{"formula": "4H-SiC", "sg": "P6₃mc", "case": "Mg substituting for Si next to a C self-interstitial, most stable geometry for each charge state", "xc": "HSE", "remark": "not checked against measurements", "(-1/-2) charge transition level above the VBM at -1.5% hydrostatic volume change [eV]": 2.485, "(-1/-2) charge transition level above the VBM at +1.5% hydrostatic volume change [eV]": 2.461, "ε(-1/-2) − E_VBM at -2% biaxial (001) strain [eV]": 2.323, "ε(-1/-2) − E_VBM at +2% biaxial (001) strain [eV]": 2.401, "(-1/-2) charge transition level above the VBM at -1% strain under uniaxial stress along [100], most favorable defect orientation [eV]": 2.410, "(-1/-2) charge transition level above the VBM at +1% strain under uniaxial stress along [100], most favorable defect orientation [eV]": 2.474}
{"formula": "zinc-blende AlP", "sg": "F-43m", "case": "interstitial Ni, neutral, 1e20 defects/cm³", "xc": "HSE06 (partly with r²SCAN force constants) + T-matrix and Boltzmann transport", "remark": "the same calculation in r2SCAN missed its lab check; rough, as an atom is too loosely held to be harmonic", "mean phonon relaxation rate due to defect scattering at 1 THz [ns⁻¹]": 1.6, "mean phonon relaxation rate due to defect scattering at 1.5 THz [ns⁻¹]": 35, "mean phonon relaxation rate due to defect scattering at 2 THz [ns⁻¹]": 4.3, "mean phonon relaxation rate due to defect scattering at 3 THz [ns⁻¹]": 12, "mean phonon relaxation rate due to defect scattering at 4 THz [ns⁻¹]": 57, "mean phonon relaxation rate due to defect scattering at 6 THz [ns⁻¹]": 37}